When RhIn2 (space group Fmmm, no. 69) is calculated with r2SCAN, the ΔH_f is -0.41 eV atom⁻¹.
We ran DD-RSH-CAM on C52H32N6 (space group P-1, no. 2) (under 1.5 GPa) and found that its theoretical direct band gap is 3.509 eV.
When KAg2SbCl6 (space group R3, no. 146) is calculated with M06-HF, the theoretical band gap is 8.93 eV.
When Fe6PtGe (space group P4/mmm) is calculated with r2SCAN, the net magnetization is 2.03 μ_B/atom.
When SrAgAs (space group Immm, no. 71) is calculated with PBEsol, the lowest zone-centre optic mode frequency (negative when imaginary) is 45.72 1/cm.
We ran PET-MAD-S 1.6 (machine-learned potential) on CsRbAgBi (space group Amm2, no. 38) and found that its elastic Debye temperature θ_D is 102.4 K.
We ran r2SCAN on Nb2Cr3N5 (space group P-6m2, no. 187) and found that its crystal density is 7.394 g/cc, its ⟨d_NN⟩ is 2.085 Å, its unit cell dimension a is 2.820 Å, its c-axis lattice parameter is 13.43 Å and its mean distance between the chromium site and the 6 closest atoms is 2.061 Å.
We ran MACE-MPA-0 (machine-learned potential) on InAsSTe2 (space group Imm2, no. 44) and found that its lowest zone-centre optic mode frequency (negative when imaginary) is -142.4 1/cm.
We ran PET-OMat-S (machine-learned potential) on Ti4Mo (space group I4/m, no. 87) (+1.5% [100] uniaxial strain, lateral dimensions fixed) and found that its E_strain is 1.775 meV per atom and its uniaxial stress (+ tensile, − compressive) is 2.224 GPa.
We ran PBEsol on Rh4CuZnGa2 (space group P4/mmm) and found that its volume per atom is 13.2 Å3/atom.
When TiSeS4 (space group P2/m) (-3.6% biaxial strain in the (100) plane) is calculated with r2SCAN+D3(BJ), the E_onset (α = 10 μm⁻¹) is 1.130 eV, the reflectivity at 589 nm is 35.87 %, the n at 589 nm is 2.993, the k (589 nm) is 1.650, the n at 193 nm is 0.961 and the k (193 nm) is 2.190.
We ran MACE-MPA-0+D3(BJ) (machine-learned potential) on C12H10P2Te2 (space group P1) (remark: doubtful: it relaxed to a cell whose proportions differ from the given one's by over 8%) and found that its volume per atom is 14.1 Å3/atom.